Calculated properties

corundum (Al2O3), Zr-on-Al substitution (Zr_Al)
functional: DFT-r2SCAN
distance from the Zr atom to its nearest neighbour, O (charge 0): 1.99 Å
displacement of the Zr atom from the lattice site (charge 0): 0.18 Å
distance from the Zr atom to its nearest neighbour, O (charge -1): 2.09 Å
displacement of the Zr atom from the lattice site (charge -1): 0.17 Å

Al on N's site in free-standing monolayer h-BN
functional: dielectric-dependent range-separated hybrid r2SCAN
remark: the same atoms are lower as another defect; such values missed their lab check
transition level above valence band (+1/0): 2.74 eV
transition level relative to the vacuum level (+1/0): -5.11 eV
transition level above valence band (0/-1): 5.55 eV
transition level relative to the vacuum level (0/-1): -2.29 eV

amorphous InGaZnO4 with a low mass density of 4.75 g cm⁻³, O atom (bonded to 1 Ga and 2 Zn; 3.58 Å from the defect) at an O vacancy holding one H (charge -1; as H on metal; the missing O was bonded to 2 In and 1 Ga; nearest metals Ga at 1.7 Å, In at 2.6 Å, Ga at 3.2 Å, Zn at 3.3 Å and In at 3.5 Å)
functional: LAK on r2SCAN geometries
remark: such values missed their lab check; a learned potential made the glass; it may ionize in a larger cell; metals trap two of the electrons, and in HSE06 such forms are almost never as stable as charge +1
quadrupole coupling C_Q of ¹⁷O: 3.62 MHz

reaction Mo(C6H6)2* → Mo(cyclo[CCHCHCHCHCH])(C6H6)* + H* on Mo(110) precovered with 4.6 NH per nm², lateral cell area: 1.75 nm²
functional: RPBE//rev-vdW-DF2
remark: the reactant is unbound in this method, so this means little
activation barrier from the adsorbed reactant: 0.87 eV